First-principles data

## Rb$_{2}$LiCrO$_{4}$ (Fddd)
r²SCAN+U shifted to the HSE06 gap results
zero-frequency electronic refractive index: 1.71
high-frequency dielectric constant: 2.92
refractive index at 589 nm: 1.75
Δn(λ → ∞): 0.042
birefringence value (Δn) at λ = 589 nm: 0.022
direct absorption edge (α = 1 μm⁻¹): 2.54 eV

## CuInGa$_{4}$Se$_{8}$ (P$\bar{4}$2m)
r²SCAN+rVV10 shifted to the HSE06 gap results
zero-frequency electronic refractive index: 2.73
high-frequency dielectric constant: 7.46
refractive index at 589 nm: 3.01
Δn(λ → ∞): 0.062
birefringence value (Δn) at λ = 589 nm: 0.163
direct absorption edge (α = 1 μm⁻¹): 1.54 eV

## C14H12AgN3O5 (P-1, no. 2)
r²SCAN+rVV10 shifted to the HSE06 gap results
zero-frequency electronic refractive index: 1.86
high-frequency dielectric constant: 3.46
refractive index at 589 nm: 1.94
Δn(λ → ∞): 0.451
birefringence value (Δn) at λ = 589 nm: 0.543
Abbe value: 14

## YScGe$_{2}$O$_{7}$ (C2)
r²SCAN shifted to the HSE06 gap results
zero-frequency electronic refractive index: 1.80
high-frequency dielectric constant: 3.25
refractive index at 589 nm: 1.83
Δn(λ → ∞): 0.040
birefringence value (Δn) at λ = 589 nm: 0.042
Abbe value: 49

## Hf2CoIrBi2 (Pm)
r²SCAN shifted to the HSE06 gap with spin–orbit coupling results
zero-frequency electronic refractive index: 4.18
high-frequency dielectric constant: 17.5
refractive index at 589 nm: 5.14
Δn(λ → ∞): 0.022
birefringence value (Δn) at λ = 589 nm: 0.089
direct absorption edge (α = 1 μm⁻¹): 0.78 eV

## C17H18O5 (C2)
r²SCAN+rVV10 shifted to the HSE06 gap results
zero-frequency electronic refractive index: 1.74
high-frequency dielectric constant: 3.03
refractive index at 589 nm: 1.81
Δn(λ → ∞): 0.312
birefringence value (Δn) at λ = 589 nm: 0.416
Abbe value: 13

## Cu10Mn2Sb4S13 (I-42m)
r²SCAN shifted to the HSE06 gap results
zero-frequency electronic refractive index: 3.03
high-frequency dielectric constant: 9.20
refractive index at 589 nm: 3.68
Δn(λ → ∞): 0.003
birefringence value (Δn) at λ = 589 nm: 0.106
direct absorption edge (α = 1 μm⁻¹): 1.85 eV

## Sr$_{2}$BiBr (R$\bar{3}$m)
r²SCAN+rVV10 shifted to the HSE06 gap results
zero-frequency electronic refractive index: 2.60
high-frequency dielectric constant: 6.74
refractive index at 589 nm: 3.12
Δn(λ → ∞): 0.042
birefringence value (Δn) at λ = 589 nm: 0.320
direct absorption edge (α = 1 μm⁻¹): 1.20 eV

## CaBO$_{2}$(OH) (P2$_{1}$)
r²SCAN shifted to the HSE06 gap results
zero-frequency electronic refractive index: 1.61
high-frequency dielectric constant: 2.59
refractive index at 589 nm: 1.62
Δn(λ → ∞): 0.093
birefringence value (Δn) at λ = 589 nm: 0.096
Abbe value: 70
experiment: CaBO2(OH) (sibirskite, P21/c): refractive index = 1.643 (at 589 nm, middle principal value)

## Li6NiF8 (Fm-3m)
r²SCAN+U shifted to the HSE06 gap results
zero-frequency electronic refractive index: 1.42
high-frequency dielectric constant: 2.01
refractive index at 589 nm: 1.43
Abbe value: 100
direct absorption edge (α = 1 μm⁻¹): 6.87 eV
calculated energy difference ΔE (absorption onset minus band gap): 0.16 eV

## CsMn(HSO$_{4}$)(SO$_{4}$)·2H$_{2}$O (P1)
r²SCAN+U shifted to the HSE06 gap results
zero-frequency electronic refractive index: 1.55
high-frequency dielectric constant: 2.41
refractive index at 589 nm: 1.56
Δn(λ → ∞): 0.025
birefringence value (Δn) at λ = 589 nm: 0.026
Abbe value: 77

## YMgInCl$_{6}$ (P$\bar{3}$1c)
r²SCAN+rVV10 shifted to the HSE06 gap results
zero-frequency electronic refractive index: 1.80
high-frequency dielectric constant: 3.25
refractive index at 589 nm: 1.85
Δn(λ → ∞): 0.001
birefringence value (Δn) at λ = 589 nm: 0.003
Abbe value: 24

## CaMo$_{3}$(BO$_{3}$)$_{4}$ (C2)
r²SCAN+U shifted to the HSE06 gap results
zero-frequency electronic refractive index: 2.00
high-frequency dielectric constant: 4.01
refractive index at 589 nm: 1.92
Δn(λ → ∞): 0.101
birefringence value (Δn) at λ = 589 nm: 0.181
direct absorption edge (α = 1 μm⁻¹): 1.03 eV

## Sr4CoHfO8 (Cmmm)
r²SCAN+U shifted to the HSE06 gap results
zero-frequency electronic refractive index: 2.11
high-frequency dielectric constant: 4.44
refractive index at 589 nm: 2.22
Δn(λ → ∞): 0.071
birefringence value (Δn) at λ = 589 nm: 0.100
Abbe value: 11

## MgZnSeS (P3m1)
r²SCAN shifted to the HSE06 gap results
zero-frequency electronic refractive index: 2.20
high-frequency dielectric constant: 4.86
refractive index at 589 nm: 2.30
Δn(λ → ∞): 0.027
birefringence value (Δn) at λ = 589 nm: 0.045
Abbe value: 16

## ScSbS$_{3}$ (P2$_{1}$/m)
r²SCAN+rVV10 shifted to the HSE06 gap results
zero-frequency electronic refractive index: 2.92
high-frequency dielectric constant: 8.50
refractive index at 589 nm: 3.33
Δn(λ → ∞): 0.355
birefringence value (Δn) at λ = 589 nm: 0.534
direct absorption edge (α = 1 μm⁻¹): 2.04 eV

## Na$_{3}$TbTm$_{2}$Te$_{6}$ (C2/m)
r²SCAN+rVV10 shifted to the HSE06 gap results
zero-frequency electronic refractive index: 2.61
high-frequency dielectric constant: 6.80
refractive index at 589 nm: 2.91
Δn(λ → ∞): 0.173
birefringence value (Δn) at λ = 589 nm: 0.305
direct absorption edge (α = 1 μm⁻¹): 2.95 eV

## C$_{9}$H$_{11}$ClN$_{4}$ (P$\bar{1}$)
r²SCAN+rVV10 shifted to the HSE06 gap results
zero-frequency electronic refractive index: 1.77
high-frequency dielectric constant: 3.14
refractive index at 589 nm: 1.83
Δn(λ → ∞): 0.518
birefringence value (Δn) at λ = 589 nm: 0.612
Abbe value: 17

## Ge$_{2}$SeI$_{2}$ (R$\bar{3}$m)
r²SCAN+rVV10 shifted to the HSE06 gap results
zero-frequency electronic refractive index: 3.62
high-frequency dielectric constant: 13.1
refractive index at 589 nm: 4.81
Δn(λ → ∞): 0.317
birefringence value (Δn) at λ = 589 nm: 0.834
direct absorption edge (α = 1 μm⁻¹): 1.75 eV

## Bi$_{2}$S$_{6}$O$_{21}$ (P$\bar{1}$)
r²SCAN shifted to the HSE06 gap with spin–orbit coupling results
zero-frequency electronic refractive index: 1.78
high-frequency dielectric constant: 3.16
refractive index at 589 nm: 1.81
Δn(λ → ∞): 0.034
birefringence value (Δn) at λ = 589 nm: 0.037
Abbe value: 38

## Ba3MnTi2O8 (P-3m1)
r²SCAN+U shifted to the HSE06 gap results
zero-frequency electronic refractive index: 1.96
high-frequency dielectric constant: 3.85
refractive index at 589 nm: 2.00
Δn(λ → ∞): 0.087
birefringence value (Δn) at λ = 589 nm: 0.092
Abbe value: 33

## CaO (Pm$\bar{3}$m)
r²SCAN shifted to the HSE06 gap results
zero-frequency electronic refractive index: 1.94
high-frequency dielectric constant: 3.78
refractive index at 589 nm: 1.98
Abbe value: 38
direct absorption edge (α = 1 μm⁻¹): 4.82 eV
calculated energy difference ΔE (absorption onset minus band gap): 0.35 eV
experiment: CaO (NaCl type, Fm-3m): refractive index = 1.84 (average over various wavelengths); CaO (rock-salt, Fm-3m): electronic permittivity = 3.3

## Na$_{2}$Dy$_{2}$B$_{2}$TeO$_{10}$ (P2$_{1}$/c)
r²SCAN shifted to the HSE06 gap results
zero-frequency electronic refractive index: 1.75
high-frequency dielectric constant: 3.08
refractive index at 589 nm: 1.78
Δn(λ → ∞): 0.017
birefringence value (Δn) at λ = 589 nm: 0.018
Abbe value: 51

## AgMg3(CO3)4 (C2)
r²SCAN shifted to the HSE06 gap results
zero-frequency electronic refractive index: 2.03
high-frequency dielectric constant: 4.14
refractive index at 589 nm: 1.37
Δn(λ → ∞): 0.582
birefringence value (Δn) at λ = 589 nm: 0.947
direct absorption edge (α = 1 μm⁻¹): 1.49 eV

## BaAg$_{2}$SiF$_{8}$ (P2/m)
r²SCAN shifted to the HSE06 gap results
zero-frequency electronic refractive index: 1.53
high-frequency dielectric constant: 2.34
refractive index at 589 nm: 1.54
Δn(λ → ∞): 0.023
birefringence value (Δn) at λ = 589 nm: 0.024
Abbe value: 72

## Tl2BiGaO4 (Pmn21)
r²SCAN+rVV10 shifted to the HSE06 gap results
zero-frequency electronic refractive index: 2.33
high-frequency dielectric constant: 5.42
refractive index at 589 nm: 2.50
Δn(λ → ∞): 0.139
birefringence value (Δn) at λ = 589 nm: 0.215
direct absorption edge (α = 1 μm⁻¹): 2.76 eV

## SrYAgS$_{3}$ (Cmcm)
r²SCAN shifted to the HSE06 gap results
zero-frequency electronic refractive index: 2.41
high-frequency dielectric constant: 5.79
refractive index at 589 nm: 2.54
Δn(λ → ∞): 0.047
birefringence value (Δn) at λ = 589 nm: 0.055
Abbe value: 13

## Na$_{3}$CaMg$_{3}$AlF$_{14}$ (R$\bar{3}$m)
r²SCAN shifted to the HSE06 gap results
zero-frequency electronic refractive index: 1.37
high-frequency dielectric constant: 1.87
refractive index at 589 nm: 1.37
Δn(λ → ∞): 0.007
birefringence value (Δn) at λ = 589 nm: 0.007
Abbe value: 120

## La(BF$_{4}$)$_{3}$ (P6$_{3}$/m)
r²SCAN shifted to the HSE06 gap results
zero-frequency electronic refractive index: 1.35
high-frequency dielectric constant: 1.84
refractive index at 589 nm: 1.36
Δn(λ → ∞): 0.002
birefringence value (Δn) at λ = 589 nm: 0.002
Abbe value: 140

## CuCrSbO$_{6}$ (P4$_{2}$nm)
r²SCAN+U shifted to the HSE06 gap results
zero-frequency electronic refractive index: 2.74
high-frequency dielectric constant: 7.53
refractive index at 589 nm: 3.12
Δn(λ → ∞): 0.043
birefringence value (Δn) at λ = 589 nm: 0.225
direct absorption edge (α = 1 μm⁻¹): 1.67 eV

## Sn$_{4}$SF$_{6}$ (Cmc2$_{1}$)
r²SCAN+rVV10 shifted to the HSE06 gap results
zero-frequency electronic refractive index: 2.08
high-frequency dielectric constant: 4.31
refractive index at 589 nm: 2.19
Δn(λ → ∞): 0.081
birefringence value (Δn) at λ = 589 nm: 0.102
Abbe value: 12

## C$_{10}$H$_{14}$Br$_{2}$ClN (P$\bar{1}$)
r²SCAN+rVV10 shifted to the HSE06 gap results
zero-frequency electronic refractive index: 1.77
high-frequency dielectric constant: 3.12
refractive index at 589 nm: 1.80
Δn(λ → ∞): 0.276
birefringence value (Δn) at λ = 589 nm: 0.309
Abbe value: 28